Calculated properties

Calculations on Ta5Re in #123 with HSE06 yield a bulk modulus of 233 GPa. With PBEsol, we obtain for In2SbAsS6 in #31 a bulk modulus of 26 GPa. With HSE06, we obtain for Ta3Ni2 in #139 a bulk modulus of 217 GPa. Calculations on SrMg6Ga2 in #123 with HSE06 yield a bulk modulus of 39 GPa. With PBEsol, we obtain for Zn3Al in C2/m a bulk modulus of 83 GPa. With PET-OMAD-S+D3(BJ) (machine-learned potential), we obtain for SrTl2O2 in R-3m a bulk modulus of 56 GPa. With PBEsol, we obtain for Ta6C5 in #12 a bulk modulus of 289 GPa. Calculations on WRh2 in #71 with PBEsol yield a bulk modulus of 314 GPa. With PET-OMat-S (machine-learned potential), we obtain for Sc2SbAsSe6 in #6 a bulk modulus of 31 GPa. Calculations on CuGaTeS in #9 with PBEsol yield a bulk modulus of 69 GPa. Calculations on ScAuCo4 in #216 with SevenNet-l3i5 (machine-learned potential) yield a bulk modulus of 138 GPa. With MACE-MPA-0 (machine-learned potential), we obtain for Cd2Hg2SSe3 in #156 a bulk modulus of 41 GPa.